Computed values

Crystal; Space group; Theory; net spin moment [Bohr magnetons per atom]
TlFeF4; No. 127; r²SCAN+U; 0.00
Ca2Rh3Ga; R-3m; r2SCAN; 0.00